At the DFT (PBEsol) level, Ru₂YGeC in Cmcm shows a volume per atom of 15.3 Å³ per atom.
At the r2SCAN meta-GGA level, AlPt₈ in I4/mmm (-3% [001] uniaxial strain) shows a volume per atom of 15.0 Å³ per atom.